Computed values

Sr6YAl(BO3)6 in R-3, electrons as charge carriers
functional: HSE06 with spin–orbit coupling
highest power factor over relaxation time (300 K): 2.9 ×10¹⁰ W/(m K² s)
highest power factor over relaxation time (600 K): 7.9 ×10¹⁰ W/(m K² s)
highest power factor over relaxation time (900 K): 14 ×10¹⁰ W/(m K² s)

intermetallic Hf2ZrNi4Bi4 in I-42m, electrons as charge carriers
functional: r2SCAN with spin–orbit coupling
remark: The undoped crystal's own electrons and holes change the coefficient by 10 μV/K or more up to 10¹⁸ per cm³ at 600 K and up to 10¹⁹ at 900 K, and the second set's often at heavier doping and lower temperature too. Those values hang on the gap, and on giving electrons and holes the same relaxation time. HSE06 gives these bands a gap of 0.63 eV
highest power factor over relaxation time (with a coefficient of at least 100 microvolt per K, 300 K): 12 ×10¹⁰ W/(m K² s)

Mg5SeS4 in I4/mmm, holes
functional: r2SCAN with spin–orbit coupling
highest power factor over relaxation time (300 K): 10 ×10¹⁰ W/(m K² s)
highest power factor over relaxation time (600 K): 32 ×10¹⁰ W/(m K² s)
highest power factor over relaxation time (900 K): 55 ×10¹⁰ W/(m K² s)

barium aluminum hydride BaAlH5 in Pna2_1, free holes
functional: HSE06 with spin–orbit coupling
highest power factor over relaxation time (300 K): 7.2 ×10¹⁰ W/(m K² s)
highest power factor over relaxation time (600 K): 19 ×10¹⁰ W/(m K² s)
highest power factor over relaxation time (900 K): 31 ×10¹⁰ W/(m K² s)